First-principles data

PBEsol gives CaMnSe2O8 (C2/m) (on the lattice of CaMnS2O8) a largest atomic spin magnetic moment of 4.154 μ_B.
r2SCAN+rVV10 gives Ni3PtO6 (R3, No. 146) (+1% (0001) biaxial strain) a largest atomic spin magnetic moment of 1.605 μ_B, an E_strain of 2.126 meV per atom and an average in-plane stress (tensile positive) of 3.528 GPa.
HSE06 predicts that Na2TiCrS4 (P2/m) has a largest atomic spin magnetic moment of 3.036 μ_B.
HSE06 predicts that Mn3Cd2SSe4 (R3m, No. 160) (remark: not the ground state) has a largest atomic spin magnetic moment of 4.597 μ_B.
optB86b-vdW predicts that NaMnCl3 (sodium manganese trichloride) (R-3, No. 148) (+1.5% (11-20) biaxial strain) has a largest atomic spin magnetic moment of 4.440 μ_B.
PBEsol+SOC gives Mn3MgSTe3 (Amm2, No. 38) (remark: not the ground state) a largest atomic spin magnetic moment of 4.380 μ_B and a maximum absolute m_orb over all atomic sites of 0.020 μ_B.
r2SCAN gives MnS2 (manganese disulfide) (R-3m, No. 166) (+2.4% (0001) biaxial strain) a largest atomic spin magnetic moment of 3.204 μ_B. Experiment gives unstrained MnS2 (Pa-3) an ordered moment of 5 μB (for Mn, 4.2 K).
r2SCAN+D3(BJ)-ATM predicts that OsFrF6 (R-3m, No. 166) (-2% (10-10) biaxial strain) has a largest atomic spin magnetic moment of 1.671 μ_B, an E_strain of 1.761 meV per atom and an average in-plane stress (tensile positive) of -0.758 GPa.
DSH predicts that CuFeC5N6O (I4mm, No. 107) has a largest atomic spin magnetic moment of 1.124 μ_B.
HISS predicts that ZnMoBa2N (P4/mmm, No. 123) (remark: doubtful: the result may have an error that comes from the set-up or the analysis) has a largest atomic spin magnetic moment of 1.669 μ_B.
mTASK predicts that VMgO3 (Cmcm, No. 63) ((100) biaxial strain, ε_∥ = +1.6%, ε_⊥ = 0) has a largest atomic spin magnetic moment of 1.153 μ_B.
HISS gives CoSrS2O8 (C2/m, No. 12) (using the BaCoS2O8 cell parameters) a largest atomic spin magnetic moment of 2.734 μ_B.